When α-As₂Se₃ is calculated with r2SCAN + spin-orbit coupling, the undoped electrical conductivity over relaxation time at 900 K is 0.0013 ×10¹⁸ per Ω m s.

We ran HSE06 + spin-orbit coupling on hexagonal SrPt₃Al₂ [P6/mmm, no. 191] and found that its relaxation-time-normalized electrical conductivity of the undoped crystal parallel to the a axis at 300 K is 180 ×10¹⁸ per Ω m s, its relaxation-time-normalized electrical conductivity of the undoped crystal parallel to the a axis at 600 K is 190 ×10¹⁸ per Ω m s, its relaxation-time-normalized electrical conductivity of the undoped crystal parallel to the a axis at 900 K is 200 ×10¹⁸ per Ω m s, its undoped electrical conductivity over relaxation time along the c axis at 300 K is 1400 ×10¹⁸ per Ω m s, its undoped electrical conductivity over relaxation time along the c axis at 600 K is 1400 ×10¹⁸ per Ω m s and its undoped electrical conductivity over relaxation time along the c axis at 900 K is 1500 ×10¹⁸ per Ω m s.

When Ag5(PO4)F2 [Amm2] is calculated with r2SCAN + spin-orbit coupling (remark: The undoped crystal's own electrons and holes change the coefficient by 10 μV/K or more up to 10¹⁸ per cm³ at 300 K, up to 10¹⁹ at 600 K and up to 10²⁰ at 900 K, and the second set's often at heavier doping and lower temperature too. Those values, of which some even have their sign reversed, hang on the gap, and on giving electrons and holes the same relaxation time. r2SCAN usually makes a gap too narrow. HSE06 gives these bands a gap of 1.47 eV), the undoped electrical conductivity over relaxation time at 300 K is 0.0033 ×10¹⁸ per Ω m s, the undoped electrical conductivity over relaxation time at 600 K is 0.27 ×10¹⁸ per Ω m s and the undoped electrical conductivity over relaxation time at 900 K is 1.4 ×10¹⁸ per Ω m s.

We ran r2SCAN + spin-orbit coupling on monoclinic Ba₂Cu₂ZrS₅ [C2/m, no. 12] (remark: The undoped crystal's own electrons and holes change the coefficient by 10 μV/K or more up to 10¹⁹ per cm³ at 600 K and up to 10²⁰ at 900 K, and the second set's often at heavier doping and lower temperature too. Those values, of which some even have their sign reversed, hang on the gap, and on giving electrons and holes the same relaxation time. r2SCAN usually makes a gap too narrow. HSE06 gives these bands a gap of 0.95 eV) and found that its undoped electrical conductivity over relaxation time at 300 K is 0.0027 ×10¹⁸ per Ω m s, its undoped electrical conductivity over relaxation time at 600 K is 0.19 ×10¹⁸ per Ω m s and its undoped electrical conductivity over relaxation time at 900 K is 1.0 ×10¹⁸ per Ω m s.